Task: estimate the r²SCAN+SOC result for tetragonal YTaGe [#129].
Answer: DOS near EF (about ±0.2 eV) 0.924 states/eV per atom

Task: estimate the SevenNet-0+D3(BJ) (machine-learned potential) result for orthorhombic Al3NP2 [#44] (under 5 GPa) (remark: doubtful: it relaxed to a cell whose proportions differ from the given one's by over 8%).
Answer: cell volume per atom 15.5 Å^3/atom

Task: estimate the PBEsol result for half-Heusler TiPtGe [#216] (+1.5% [110] uniaxial strain).
Answer: cell volume per atom 17.4 Å^3/atom

Q: What does r²SCAN give for rhombohedral InGaZnO4 [#160] (+1% [0001] uniaxial strain)?
A: The cell volume per atom is 11.7 Å^3/atom.

Q: What does HSE06+BSE give for tetragonal BeSe [#129] (-0.5% [100] uniaxial strain)?
A: The index of refraction at 589 nm (excitons included) is 2.518.

Q: What does PBEsol give for rhombohedral YScAl2O6 [#148] (remark: without LO-TO splitting)?
A: The highest optical phonon frequency at Γ is 680 cm⁻¹.

Q: What does PET-OMat-S (machine-learned potential) give for orthorhombic Ta5NbN10 [#38]?
A: The polycrystalline transverse sound velocity is 3.282 km s⁻¹ and the Debye temperature derived from elastic moduli is 464.4 K.

Task: estimate the PET-OMAD-S (machine-learned potential) result for rhombohedral InAl4P3Sb2 [#160].
Answer: cell volume per atom 24.6 Å^3/atom